Formula  Case  Theory  Remark  Thermodynamic energy threshold E_thr at 0 K [eV]
dipolar dissociation (DD) channel e⁻ + BClBr2 → Br⁻ + [BClBr]⁺ + e⁻ (gas phase)  -  r2SCAN-D4//ωB97X-D3(BJ)  not checked against measurements  8.17
appearance of H⁺ from gaseous PH(NH2) under electron impact (co-products: P(NH2) + 2 e⁻)  -  CCSD(T)//ωB97X-D3(BJ)  not checked against measurements; a structure keeps a stray imaginary mode; a ground state's spin is unsure  16.82
the gas-phase dissociative electron attachment e⁻ + tBu-dad → (CH3)3CNCHCHN + tBu⁻  parent molecule: 1,4-di-tert-butyl-1,4-diazabutadiene  PBE0-D3(BJ)//ωB97X-D3(BJ)  not checked against measurements  3.24
gas-phase ion-pair formation e⁻ + Ir(MeCp)(CO)2 → Ir(CO)2⁻ + MeCp⁺ + e⁻  -  B2GP-PLYP-D3(BJ)//ωB97X-D3(BJ)  not checked against measurements; a ground state's spin is unsure  9.90
the gas-phase ion-pair formation e⁻ + WF5(NH2) → WF5⁺ + NH2⁻ + e⁻  -  PBE0-D3(BJ)//ωB97X-D3(BJ)  not checked against measurements  11.79
gas-phase dissociative ionization e⁻ + tBuSH → CH3C(CH2)(CH3)SH + H⁺ + 2 e⁻  parent molecule: tert-butanethiol  B2GP-PLYP-D3(BJ)//ωB97X-D3(BJ)  not checked against measurements  17.76
O2CH⁻ + Pd DEA channel of gaseous Pd(O2CH)  -  ωB97M-V//ωB97X-D3(BJ)  not checked against measurements  -0.61
gas-phase dissociative ionization e⁻ + Ta(CH2Ph)Cl4 → Ta(CH2Ph)Cl3⁺ + Cl + 2 e⁻  -  B2GP-PLYP-D3(BJ)//ωB97X-D3(BJ)  not checked against measurements  10.04